DFT results

formula; system; method; remark; result
amorphous oxide with a metal composition of In:Ga:Zn = 4:2:3; "In atom (bonded to 5 O; 3.92 Å from the defect) at an O vacancy holding one H (charge -1; as H on metal; the missing O was bonded to 1 In, 1 Ga and 1 Zn; nearest metals Ga at 1.4 Å, In at 1.8 Å, Zn at 2.2 Å, In at 3.2 Å and Zn at 3.3 Å)"; HSE06 on r²SCAN geometries; "such values missed their lab check, which had only other elements; a learned potential made the glass; it may ionize in a larger cell; metals trap two of the electrons, and in HSE06 such forms are almost never as stable as charge +1"; ¹¹⁵In NQCC (C_Q) -200 MHz
dissociation of BH₂OC(CF₃)(CHC(CF₃)(O))* into hfac* and BH₂* on the Ir(211) surface; hfac: hexafluoroacetylacetonate; rev-vdW-DF2; "a lower path, on which other bonds change too, may exist; the barrier may be far too high, as the path may not begin at the reactant's lowest pose; further bonds break past the saddle"; "r(B···O) of the scissile bond in the transition structure 1.74 Å; TS imaginary mode frequency with a frozen slab (absolute value) 288 1/cm; transition-state net Bader charge of the adsorbate -0.50 e; ZPVE correction to the forward barrier height -0.08 eV"